DFT results

[DFT (r2SCAN)] Mo/MoO₃/Mo trilayer of bcc Mo(110) and approximately 7 Å of MoO₃ quenched from the melt, the lowest in energy of 3 small samples, listed from the bottom up, close-packed rows parallel (remark: a learned potential made the glass; the film has reacted with the leads): net Bader charge per area of the lower Mo = 9.1 e/nm², net Bader charge per area of the MoO3 = -18.9 e/nm², net Bader charge per area of the upper Mo = 9.8 e/nm²